Calculated properties

According to DFT-r2SCAN, Sr2PtCuIn4 in Amm2 has a hyperbolic window width of 0.00 eV and an average interband ε₂ between 800 and 2500 nm of 32.
At the DFT-r2SCAN level, orthorhombic ordered YSn0.5Si0.5 in No. 38 shows a free-carrier plasma energy without interband screening of 3.65 eV, a smallest principal value of unscreened ħω_p of 1.88 eV, a lowest plasmon excitation energy of 14.22 eV, a solar absorptance of an opaque sample of 52 %, a VLT (10 nm film) of 31 % and a hyperbolic window width of 0.41 eV.
At the DFT-r2SCAN level, triclinic ordered Cs0.5K0.5H2 in No. 1 shows a Cs 5p PDOS per atom integrated over occupied states of 6.0, a normalized first moment of the occupied Cs 5p projected density of states about the VBM of -8.33 eV, a K 3p PDOS per atom integrated over occupied states of 6.0, a normalized first moment of the occupied K 3p projected density of states about the VBM of -13.45 eV, a H 1s PDOS per atom integrated over occupied states of 1.3 and a normalized first moment of the occupied H 1s projected density of states about the VBM of -2.70 eV.
At the r2SCAN+rVV10 level, CaLaSbTe in R3m shows a valence-band hole effective mass within the ab plane of 0.67 m_e and a c-axis hole mass mh,c of 0.64 m_e.
According to DFT-r2SCAN, rhombohedral Tl2CaP2O6 in No. 166 has a minimum phosphorus–oxygen bond distance d_min of 1.53 Å, a minimum calcium–oxygen bond distance d_min of 2.34 Å and a minimum thallium–oxygen bond distance d_min of 2.99 Å.
At the DFT-r2SCAN level, NaBiP4O12 in P21/c shows a mean Bader effective charge QB of Na of 0.91 e, a mean Bader effective charge QB of Bi of 2.26 e, a mean Bader effective charge QB of P of 3.88 e and a mean Bader effective charge QB of O of -1.56 e.
According to r2SCAN+rVV10, orthorhombic PbOs2O2Cl6 in No. 71 has a mh* along a of 0.14 m_e, an effective hole mass parallel to b of 22 m_e and a c-axis hole mass mh,c of 35 m_e.
According to DFT-r2SCAN, tetragonal Ca5AgIn4 in No. 123 has a plasma energy of 5.52 eV, a root mean square (RMS) electron velocity on the Fermi surface of 8.28 ×10⁵ m/s, a ρ0 × λ of 14.3 ×10⁻¹⁶ Ω m², a minimum plasma energy ħω_p of 5.00 eV, a largest principal value of ωp of 5.75 eV and a ρλ product along the best axis of 12.9 ×10⁻¹⁶ Ω m².
At the DFT-HSE06 level, monoclinic CsCoCrF6 in No. 12 shows a computed energy gap of 3.67 eV.
According to DFT-r2SCAN, orthorhombic ScNiRuAl in No. 47 has a volume of 14.2 Å³ per atom.
At the DFT-r2SCAN level, monoclinic Ca2Cu3Ge2 in No. 12 shows a C46 of -5.4 GPa.
At the DFT-r2SCAN level, monoclinic Sc2Rh2Ga3 in No. 12 shows an E_form of -0.85 eV per atom.